Task: estimate the r2SCAN+rVV10, from the Fermi surface result for K3Ni2P2 in C2/m.
Answer: average unscreened plasma frequency 1.95 eV

Task: estimate the r2SCAN, from the Fermi surface result for KBaPd4Bi4 in P4mm.
Answer: average unscreened plasma frequency 3.48 eV